First-principles data

r²SCAN+rVV10 predicts that tetragonal potassium dichloroargentate in P4/mmm, #123 has an average volume per atom of 25.7 Å³/atom.